Calculated properties

[r2SCAN+rVV10] Rb2NaGdCl6 (P21/c) (remark: the crystal is unstable): ΔE_hydrolysis (to HCl) = 0.19 eV per H₂O